First-principles data

Task: estimate the PBEsol result for ZrTiGe2O8 in I-4 (+1.2% biaxial strain in the (001) plane).
Answer: strain energy per atom 4.184 meV/atom and mean biaxial stress (tension positive) 5.566 GPa

Task: estimate the r2SCAN result for Ni2Cu3 in Immm ((100)-plane biaxial strain: +2%, cell clamped out of plane).
Answer: magnetic moment 0.2 μB per atom